Simulation summary

Within rev-vdW-DF2 on r2SCAN+rVV10 geometries, one Pb atom on free-standing monolayer 1H-MoTe2 with two Te vacancies, one in each face and as close as they can be (remark: not checked against measurements; leaving the opening costs more) is found to have a barrier to pass through the sheet from where it lands of 1.23 eV.